- melt-quenched amorphous Sn22.6Ga11.5Zn1.8O64.2: r2SCAN with HSE06's shift (remark: a learned potential made the glass) refractive index at 633 nm 2.038
- amorphous In57Zn35Sn8 oxide: r2SCAN with HSE06's shift (remark: a learned potential made the glass) refractive index at 633 nm 2.151
- melt-quenched amorphous GeS (atomic ratio Ge:S = 29:71): r2SCAN with HSE06's shift (remark: a learned potential made the glass) refractive index at 1550 nm 2.002
- amorphous Si61Ge39 oxide: r2SCAN (remark: a learned potential made the glass) static dielectric constant 4.35